[Kwant, on bands from HSE06 with spin-orbit coupling] Ca4SiN4 (P21/c) (remark: or less): peak forward tunnelling current = -6 log₁₀ of A/cm², tunnelling current at a reverse bias of 0.3 V = -6 log₁₀ of A/cm²